DFT results

crystal & symmetry & theory & result \\
\hline
Zr$_{3}$Nb$_{2}$Si$_{3}$ & P6$_{3}$/mcm & DFT-r2SCAN & resistivity at 300 K of a square wire 8 nm wide in r2SCAN, with any correction for spin-orbit coupling 44.6 μΩ cm; Drude lifetime of the electrons at 300 K 10.5 fs; phonon-limited resistivity at 77 K by Ziman's formula in r2SCAN, with any correction for spin-orbit coupling 7.96 μΩ cm; plasma energy in r2SCAN 2.79 eV; rise of the phonon-limited resistivity with temperature at 300 K in r2SCAN, with any correction for spin-orbit coupling 0.376 % per K; ratio of the highest to the lowest resistivity by direction in r2SCAN, with any correction for spin-orbit coupling 2.53 \\
La$_{2}$Si$_{3}$ & Imm2 & DFT-r2SCAN & resistivity at 300 K of a square wire 8 nm wide in r2SCAN, with any correction for spin-orbit coupling 95.3 μΩ cm; Drude lifetime of the electrons at 300 K in r2SCAN, with any correction for spin-orbit coupling 15.4 fs; phonon-limited resistivity at 77 K by Ziman's formula in r2SCAN, with any correction for spin-orbit coupling 14.37 μΩ cm; plasma energy in r2SCAN, with any correction for spin-orbit coupling 1.84 eV; rise of the phonon-limited resistivity with temperature at 300 K in r2SCAN, with any correction for spin-orbit coupling 0.367 % per K; ratio of the highest to the lowest resistivity by direction in r2SCAN, with any correction for spin-orbit coupling 3.74 \\
LaRh$_{2}$GeP & P4/nmm & DFT-r2SCAN & resistivity at 300 K of a square wire 8 nm wide in r2SCAN, with any correction for spin-orbit coupling 54.1 μΩ cm; Drude lifetime of the electrons at 300 K in r2SCAN, with any correction for spin-orbit coupling 6.4 fs; phonon-limited resistivity at 77 K by Ziman's formula in r2SCAN, with any correction for spin-orbit coupling 8.74 μΩ cm; plasma energy in r2SCAN, with any correction for spin-orbit coupling 3.80 eV; rise of the phonon-limited resistivity with temperature at 300 K 0.361 % per K; ratio of the highest to the lowest resistivity by direction in r2SCAN, with any correction for spin-orbit coupling 2.88 \\
D019 YAl$_{3}$ & P6$_{3}$/mmc & DFT-r2SCAN & resistivity at 300 K of a square wire 8 nm wide in r2SCAN, with any correction for spin-orbit coupling 15.8 μΩ cm; Drude lifetime of the electrons at 300 K in r2SCAN, with any correction for spin-orbit coupling 16.1 fs; phonon-limited resistivity at 77 K by Ziman's formula 1.70 μΩ cm; plasma energy in r2SCAN, with any correction for spin-orbit coupling 4.45 eV; rise of the phonon-limited resistivity with temperature at 300 K in r2SCAN, with any correction for spin-orbit coupling 0.392 % per K; ratio of the highest to the lowest resistivity by direction in r2SCAN, with any correction for spin-orbit coupling 2.48 \\
V2C & P-3m1 & DFT-r2SCAN & resistivity at 300 K of a square wire 8 nm wide in r2SCAN, with any correction for spin-orbit coupling 47.9 μΩ cm; Drude lifetime of the electrons at 300 K in r2SCAN, with any correction for spin-orbit coupling 26.9 fs; phonon-limited resistivity at 77 K by Ziman's formula in r2SCAN, with any correction for spin-orbit coupling 1.88 μΩ cm; plasma energy in r2SCAN, with any correction for spin-orbit coupling 2.75 eV; rise of the phonon-limited resistivity with temperature at 300 K 0.439 % per K; ratio of the highest to the lowest resistivity by direction in r2SCAN, with any correction for spin-orbit coupling 1.22 \\
La$_{2}$Ni$_{2}$Si & Immm & DFT-r2SCAN & resistivity at 300 K of a square wire 8 nm wide in r2SCAN, with any correction for spin-orbit coupling 84.3 μΩ cm; Drude lifetime of the electrons at 300 K in r2SCAN, with any correction for spin-orbit coupling 5.1 fs; phonon-limited resistivity at 77 K by Ziman's formula in r2SCAN, with any correction for spin-orbit coupling 23.70 μΩ cm; plasma energy in r2SCAN, with any correction for spin-orbit coupling 2.92 eV; rise of the phonon-limited resistivity with temperature at 300 K 0.345 % per K; ratio of the highest to the lowest resistivity by direction in r2SCAN, with any correction for spin-orbit coupling 2.34 \\
C54-TiSi$_{2}$ & - & DFT-r2SCAN & resistivity at 300 K of a square wire 8 nm wide in r2SCAN, with any correction for spin-orbit coupling 22.4 μΩ cm; Drude lifetime of the electrons at 300 K in r2SCAN, with any correction for spin-orbit coupling 15.5 fs; phonon-limited resistivity at 77 K by Ziman's formula in r2SCAN, with any correction for spin-orbit coupling 0.73 μΩ cm; plasma energy in r2SCAN, with any correction for spin-orbit coupling 5.32 eV; rise of the phonon-limited resistivity with temperature at 300 K 0.424 % per K; ratio of the highest to the lowest resistivity by direction in r2SCAN, with any correction for spin-orbit coupling 1.13 \\
V$_{2}$AlC MAX phase & - & DFT-r2SCAN & resistivity at 300 K of a square wire 8 nm wide in r2SCAN, with any correction for spin-orbit coupling 22.0 μΩ cm; Drude lifetime of the electrons at 300 K in r2SCAN, with any correction for spin-orbit coupling 15.6 fs; phonon-limited resistivity at 77 K by Ziman's formula in r2SCAN, with any correction for spin-orbit coupling 1.08 μΩ cm; plasma energy in r2SCAN, with any correction for spin-orbit coupling 4.11 eV; rise of the phonon-limited resistivity with temperature at 300 K 0.458 % per K; ratio of the highest to the lowest resistivity by direction in r2SCAN, with any correction for spin-orbit coupling 4.44 \\
TbB$_{2}$C$_{2}$ & P4/mbm & DFT-r2SCAN & resistivity at 300 K of a square wire 8 nm wide in r2SCAN, with any correction for spin-orbit coupling 33.9 μΩ cm; Drude lifetime of the electrons at 300 K 10.7 fs; phonon-limited resistivity at 77 K by Ziman's formula in r2SCAN, with any correction for spin-orbit coupling 1.34 μΩ cm; plasma energy in r2SCAN 5.29 eV; rise of the phonon-limited resistivity with temperature at 300 K in r2SCAN, with any correction for spin-orbit coupling 0.475 % per K; ratio of the highest to the lowest resistivity by direction in r2SCAN, with any correction for spin-orbit coupling 1.03 \\
Cs2AgCd & R3m & DFT-r2SCAN & resistivity at 300 K of a square wire 8 nm wide in r2SCAN, with any correction for spin-orbit coupling 48.1 μΩ cm; Drude lifetime of the electrons at 300 K 15.7 fs; phonon-limited resistivity at 77 K by Ziman's formula in r2SCAN, with any correction for spin-orbit coupling 7.29 μΩ cm; plasma energy in r2SCAN 3.20 eV; rise of the phonon-limited resistivity with temperature at 300 K in r2SCAN, with any correction for spin-orbit coupling 0.337 % per K; ratio of the highest to the lowest resistivity by direction in r2SCAN, with any correction for spin-orbit coupling 1.87 \\
DyGa$_{3}$ & R$\bar{3}$m & DFT-r2SCAN & resistivity at 300 K of a square wire 8 nm wide in r2SCAN, with any correction for spin-orbit coupling 44.5 μΩ cm; Drude lifetime of the electrons at 300 K in r2SCAN, with any correction for spin-orbit coupling 11.0 fs; phonon-limited resistivity at 77 K by Ziman's formula in r2SCAN, with any correction for spin-orbit coupling 5.77 μΩ cm; plasma energy in r2SCAN, with any correction for spin-orbit coupling 3.75 eV; rise of the phonon-limited resistivity with temperature at 300 K in r2SCAN, with any correction for spin-orbit coupling 0.352 % per K; ratio of the highest to the lowest resistivity by direction 1.68 \\
BaY$_{2}$Se$_{3}$ & P$\bar{3}$m1 & DFT-r2SCAN & resistivity at 300 K of a square wire 8 nm wide in r2SCAN, with any correction for spin-orbit coupling 52.7 μΩ cm; Drude lifetime of the electrons at 300 K in r2SCAN, with any correction for spin-orbit coupling 7.7 fs; phonon-limited resistivity at 77 K by Ziman's formula 7.09 μΩ cm; plasma energy in r2SCAN, with any correction for spin-orbit coupling 4.13 eV; rise of the phonon-limited resistivity with temperature at 300 K in r2SCAN, with any correction for spin-orbit coupling 0.349 % per K; ratio of the highest to the lowest resistivity by direction in r2SCAN, with any correction for spin-orbit coupling 1.36 \\